Simulation summary

C on O's site with added F near the interface of amorphous HfO2 on amorphous InGaZnO4, 0.9 Å into the amorphous InGaZnO4 from interface 1 by DFT (r2SCAN) (remark: one site in one model; one charge is only metastable; the glass itself may hold the carrier; includes a wider rearrangement of the stack; the same calculation in HSE06 missed its lab check) => (+2/+1) charge transition level above the VBM of amorphous InGaZnO4 1.95 eV
near-interface N_O plus H in an a-Al2O3/a-InGaZnO4 stack, 2.5 Å into the amorphous InGaZnO4 from interface 1 by hybrid DFT (HSE06) (remark: one site in one model; one charge is only metastable; the glass itself may hold the carrier; the passivant doesn't stay bonded at the defect; includes a wider rearrangement of the stack; an unsure charge correction; this method missed its lab check) => (+5/+4) charge transition level above the VBM of amorphous InGaZnO4 2.84 eV
O-site N near the a-SiO2/a-InGaZnO4 interface, 6.5 Å into the amorphous InGaZnO4 from interface 1 by HISS (remark: one site in one model; a metastable level in HSE06; includes a wider rearrangement of the stack; its depth differs with its charge; the same calculation in HSE06 missed its lab check) => (+1/0) charge transition level above the VBM of amorphous InGaZnO4 2.37 eV